crystal  case  functional  remark  result
reaction MoH2Cp2(g) + 10 O2(g) → Mo(s) + 10 CO2(g) + 6 H2(g)  -  optB88-vdW//rev-vdW-DF2  this method missed its lab check, putting depositions too far uphill  electronic reaction energy -40.76 eV; reaction free energy with each gas at 1 bar (200 °C) -44.01 eV; reaction free energy with each gas at 1 bar (300 °C) -44.56 eV; reaction free energy with each gas at 1 bar (400 °C) -45.13 eV
regular Si-Si bond with added H and Cl near the interface of Si4O5N2 on Si(001)  distance from interface 1 into the Si: 1.0 Å  HISS  one site in one model; one charge is only metastable; its rebonding leaves an atom further out short of a bond; the defect moves or rebonds away from this site; the same calculation in HSE06 missed its lab check  transition level above valence band of Si (-1/-2) 2.01 eV